Within r2SCAN meta-GGA, an ordered substitutional alloy with V occupying 1/16 of the W sites in W (tungsten) (space group Im-3m) (W15V (Pm-3m), neutral cell, [100] uniaxial tension with lateral and shear stresses relaxed) is found to have a transverse strain perpendicular to the loading direction and to [010] at 15% tensile strain of -4.3 %, a transverse strain perpendicular to the loading direction and to [010] at 17.5% tensile strain of -5.2 %, a transverse strain perpendicular to the loading direction and to [010] at 18.8% tensile strain of -5.6 % and a transverse strain perpendicular to the loading direction and to [010] at 20% tensile strain of -6.1 %.
An ordered substitutional alloy with Y occupying 1/16 of the Mo sites in Mo (molybdenum) (space group Im-3m) (Mo15Y (Pm-3m), neutral cell, [100] uniaxial tension with lateral and shear stresses relaxed) was studied in r2SCAN meta-GGA, where its lateral strain in the [010] direction at 15% elongation equals -4.1 % and its lateral strain in the [010] direction at 17.5% elongation equals -4.9 %.
An ordered substitutional alloy with Cu occupying 1/8 of the Ti sites in TiN (titanium mononitride) (space group Fm-3m) (R3m Ti7CuN8 cell, zero net charge, [100] tensile loading, transverse and shear stresses relaxed) was studied in r2SCAN meta-GGA (remark: the cell distorts with no load, and only one orientation of that was followed), where its transverse strain perpendicular to the loading direction and to [011] at 1% tensile strain equals -0.3 %, its transverse strain perpendicular to the loading direction and to [011] at 2.5% tensile strain equals -0.7 %, its transverse strain perpendicular to the loading direction and to [011] at 5% tensile strain equals -1.2 %, its transverse strain perpendicular to the loading direction and to [011] at 6.2% tensile strain equals -1.4 %, its transverse strain perpendicular to the loading direction and to [011] at 7.5% tensile strain equals -1.6 % and its transverse strain perpendicular to the loading direction and to [011] at 8.8% tensile strain equals -1.8 %.
Within r2SCAN meta-GGA, SiC (space group F-43m) (under a constant hydrostatic tension of 2 GPa, in tension along [100], other stresses relaxed, stress and strain counted from the hydrostatic state) is found to have a lateral strain in the [010] direction at 1% elongation of -0.2 %, a lateral strain in the [010] direction at 2.5% elongation of -0.5 %, a lateral strain in the [010] direction at 5% elongation of -1.0 %, a lateral strain in the [010] direction at 7.5% elongation of -1.4 %, a lateral strain in the [010] direction at 10% elongation of -1.7 % and a lateral strain in the [010] direction at 12.5% elongation of -1.9 %.
Within r2SCAN meta-GGA, cubic CdTe (cadmium telluride) (space group F-43m) ([221] tensile deformation with full transverse and shear relaxation) is found to have a lateral strain in the [1-10] direction at 15% elongation of 0.2 %, a lateral strain in the [1-10] direction at 17.5% elongation of 0.5 %, a lateral strain in the [1-10] direction at 20% elongation of 0.8 %, a lateral strain in the [1-10] direction at 22.5% elongation of 1.1 % and a lateral strain in the [1-10] direction at 25% elongation of 0.8 %.
Within r2SCAN meta-GGA, NaCl (space group Fm-3m) (in tension along [111], other stresses relaxed) (remark: past the first instability in r2SCAN) is found to have a transverse strain perpendicular to the loading direction and to [1-10] at 37.5% tensile strain of -2.5 %, a transverse strain perpendicular to the loading direction and to [1-10] at 40% tensile strain of -2.2 %, a transverse strain perpendicular to the loading direction and to [1-10] at 42.5% tensile strain of -1.8 %, a transverse strain perpendicular to the loading direction and to [1-10] at 45% tensile strain of -1.3 %, a transverse strain perpendicular to the loading direction and to [1-10] at 47.5% tensile strain of -0.7 % and a transverse strain perpendicular to the loading direction and to [1-10] at 50% tensile strain of -0.2 %.
Within r2SCAN meta-GGA, an ordered substitutional alloy with B occupying 1/8 of the Ga sites in GaAs (gallium(III) arsenide) (space group F-43m) (F-43m Ga7BAs8 cell, zero net charge, [111] tensile loading, transverse and shear stresses relaxed) (remark: the structure may change to another form before the highest stress) is found to have a transverse strain perpendicular to the loading direction and to [1-10] at 22.5% tensile strain of -1.5 %.
Within r2SCAN meta-GGA, cubic NbN (niobium mononitride) (space group Fm-3m) ([111] tensile test at a constant confining pressure of 4 GPa, other stresses relaxed, stress and strain measured from the hydrostatically compressed state) (remark: in r2SCAN the structure is unstable, or nearly so, even before it's strained) is found to have a lateral strain in the [1-10] direction at 60% elongation of -9.8 %.